Formula, Symmetry, Functional, Remark, low-frequency dielectric constant (at 0 K)
Ca5Zr4O13, "Cmc2_1, orthorhombic", r2SCAN+rVV10 with PBEsol's Born charges and ε∞, not checked against measurements, 27.3